DFT results

iridium platinum antimonide IrPt<sub>3</sub>Sb<sub>8</sub> (R-3, no. 148) / vdW-DF2 (remark: doubtful: it includes the strain energy of another functional's geometry) / energy of formation 0.0 eV/atom
MoWIr2Rh6Ni6 (I-42m) / MS-PBEl (remark: doubtful: it includes the strain energy of another functional's geometry) / energy of formation 0.0 eV/atom
Ag2HgGeSeTe3 (Cm) / r²SCAN / energy of formation -0.2 eV/atom
ScZrRuIr intermetallic (F-43m, no. 216) / r²SCAN / energy of formation -0.9 eV/atom
KZn4Bi3 (R-3m) / PET-OMat-S (machine-learned potential) / energy of formation 0.0 eV/atom
Ag<sub>9</sub>Cu intermetallic (P4/mmm, no. 123) / MACE-MPA-0 (machine-learned potential) / energy of formation 0.0 eV/atom
BaSrCd<sub>3</sub>Hg intermetallic (R3m, no. 160) / r²SCAN / energy of formation -0.4 eV/atom
Zr<sub>4</sub>I<sub>4</sub>Br<sub>3</sub>Cl (P1, no. 1) / r2SCAN+D3(BJ) / energy of formation -1.5 eV/atom
CaTlInPbBr6 (R3) / GGA-PBEsol / energy of formation -1.3 eV/atom
Pb<sub>4</sub>SnS<sub>4</sub>Se (Cm, no. 8) / r²SCAN / energy of formation -0.6 eV/atom
Mg3HfAu4 (P4/mmm) / HSE (remark: doubtful: it includes the strain energy of another functional's geometry) / energy of formation -0.6 eV/atom
Pb<sub>4</sub>S<sub>2</sub>SeTe (R-3m, no. 166) / MACE-MPA-0 (machine-learned potential) / energy of formation -0.5 eV/atom
ordered BaS<sub>0.5</sub>Te<sub>0.5</sub> (Pmmn, no. 59) / r²SCAN / energy of formation -2.2 eV/atom
calcium manganese germanide CaMn<sub>4</sub>Ge<sub>6</sub> (I-42m, no. 121) / HSE (remark: doubtful: it includes the strain energy of another functional's geometry) / energy of formation 0.3 eV/atom
CdPSe<sub>2</sub>S (C2/m, no. 12) / r2SCAN+D3(BJ) / energy of formation -0.5 eV/atom
Ni3PdAu3In2 (Cm) / HSE / energy of formation -0.1 eV/atom
Fe<sub>6</sub>In<sub>2</sub>Sn<sub>3</sub>Pb intermetallic (Imm2, no. 44) / PET-OMat-S (machine-learned potential) (remark: not the ground state) / energy of formation 0.1 eV/atom
Mg<sub>5</sub>AgSn<sub>4</sub> intermetallic (P4/mmm, no. 123) / GGA-PBEsol / energy of formation -0.2 eV/atom
CdAt2 (R-3m) / PET-MAD-S 1.6+D3(BJ) (machine-learned potential) / energy of formation -0.7 eV/atom
VTa2NbC4 (R3m) / r²SCAN / energy of formation -0.7 eV/atom
Mn<sub>2</sub>MoWPt<sub>2</sub>Ni<sub>2</sub> (Fmmm, no. 69) / WC (remark: doubtful: it includes the strain energy of another functional's geometry) / energy of formation -0.1 eV/atom
TbPtP (P-6m2) / GGA-PBEsol / energy of formation -1.4 eV/atom
scandium bismuth telluride Sc<sub>5</sub>Bi<sub>4</sub>Te (I4/m, no. 87) / r²SCAN / energy of formation -1.0 eV/atom
Sc<sub>4</sub>Ti<sub>4</sub>Si<sub>3</sub>Ge (I4mm, no. 107) / GGA-PBEsol / energy of formation -0.7 eV/atom